Within DFT (r2SCAN), Ag₄Cu₃Al in No. 160 is found to have a DOS near EF (about ±0.2 eV) of 0.278 states/eV per atom.